Computed values

According to PBEsol, the band of the Si-O stretch of OH bonded to Si (mixed with the motion of the slab's own bonds; 2 modes per cell) at the reacting site before the step O-H* + HfCl4 → O-HfCl3* + HCl on α-cristobalite SiO$_2$(101) surface with 2.4 trimethylsiloxy and 2.4 OH groups per nm² (A$_{cell}$ = 1.6 nm²) (remark: not checked against measurements; one of several forms of this termination; rough, from few k-points) has an infrared intensity (per cell, summed over both in-plane directions) of 180 km/mol.